DFT results

According to LDA, ScRhPdCd in F$\bar{4}$3m, No. 216 has a bulk modulus of 173 GPa. At the r2SCAN level, NiB in P21/m shows a lattice constant a of 2.919 Å, a lattice constant b of 2.962 Å, a lattice constant c of 3.934 Å, a density of 7.308 g/cm³, a mean distance to the nearest neighbour of 1.934 Å and a mean distance from Ni to its 7 nearest neighbours of 2.143 Å. In the lab, NiB (CrB type, Cmcm) shows a density of 7.13 g/cm³.